With r2SCAN, we obtain for CrNi14Sb in P4/mmm a magnetisation of 0.30 T and a spin polarisation at Fermi level of -80 %. With r2SCAN, we obtain for trigonal K₃NaMg₂F₉ in P-3m1, No. 164 a magnetisation of 0.057 T and a spin polarisation at Fermi level of -100 %. Calculations on tetragonal Na₂CaLuF₈ in I-4m2, No. 119 with r2SCAN yield a magnetisation of 0.075 T and a spin polarisation at Fermi level of -96 %. Calculations on tetragonal Ce₃Re₂N₆ in I4/mmm, No. 139 with r2SCAN yield a magnetisation of 0.11 T and a spin polarisation at Fermi level of 68 %. With r2SCAN, we obtain for hexagonal Sc₄AuAlC₂ in P-6m2, No. 187 a magnetisation of 0.043 T and a spin polarisation at Fermi level of 52 %. Calculations on tetragonal MnNi₂Rh₅ in I4/mmm, No. 139 with r2SCAN yield a magnetisation of 0.071 T and a spin polarisation at Fermi level of 36 %. Calculations on triclinic Ac₄Ni₃FeO₁₂ in P-1, No. 2 with r2SCAN+U yield a magnetisation of 0.39 T and a spin polarisation at Fermi level of 100 %. Calculations on cubic V₆CrSi in Pm-3, No. 200 with r2SCAN yield a magnetisation of 0.020 T and a spin polarisation at Fermi level of 6 %. Calculations on cubic Ra₂FePuO₆ in Fm-3m, No. 225 with r2SCAN+U yield a magnetisation of 0.62 T. Calculations on monoclinic Y₂FeCrO₆ in P2₁/c, No. 14 with r2SCAN+U yield a magnetisation of 0.21 T. Calculations on monoclinic Sc₃Zr in P2₁/m, No. 11 with r2SCAN yield a magnetisation of 0.20 T and a spin polarisation at Fermi level of -4 %. Calculations on orthorhombic NiTa₂O₆ (nickel tantalate) in Pbcn, No. 60 with r2SCAN+U yield a magnetisation of 0.23 T. Calculations on La2CoRu2 in Immm with r2SCAN yield a magnetisation of 0.32 T and a spin polarisation at Fermi level of -53 %. Calculations on HfMnPt6 in P4/mmm with r2SCAN yield a magnetisation of 0.46 T and a spin polarisation at Fermi level of 4 %. Calculations on Co2VGe in Fm-3m with r2SCAN yield a magnetisation of 0.75 T and a spin polarisation at Fermi level of 100 %. Calculations on monoclinic MgCrF₅ in C2/c, No. 15 with r2SCAN+U yield a magnetisation of 0.42 T.